1. metal-ferroelectric-metal stack of (111)-oriented Pca2_1 Hf0.5Zr0.5O2 and Ir(111) electrodes at zero bias, 6 cation planes thick, ordered alloy, fcc Ir strained to fit the film, abrupt single-domain model, polarization counted from cubic fluorite, polarized from bottom to top, with one O vacancy just under cation plane 3 from the bottom (by its place in the cubic fluorite), on a site that is threefold in the bulk, one per 45 Å², neutral cell, planes counted from the interface that the polarization points away from: r²SCAN+rVV10 (remark: not checked against measurements) band shift due to the defect at cation plane 1, relative to EF -0.24 eV, band shift due to the defect at cation plane 2, relative to EF -0.52 eV, band shift due to the defect at cation plane 3, relative to EF -0.95 eV, band shift due to the defect at cation plane 4, relative to EF -0.63 eV, band shift due to the defect at cation plane 5, relative to EF -0.38 eV, band shift due to the defect at cation plane 6, relative to EF -0.12 eV
2. a shorted capacitor of polar (Pca21) Hf0.5Zr0.5O2 (001) between O-ended RuO2(100) electrodes, 8 cation planes thick, ordered alloy, rutile RuO2 strained to fit the film, abrupt single-domain model, polarization counted from cubic fluorite, polarized from bottom to top, with one O moved from the film's outermost layer into the electrode at the top interface, one per 79 Å², neutral cell, planes counted from the interface that the polarization points away from: r²SCAN+rVV10 (remark: not checked against measurements; the film became distorted at an interface) band shift due to the defect at cation plane 1, relative to EF -0.08 eV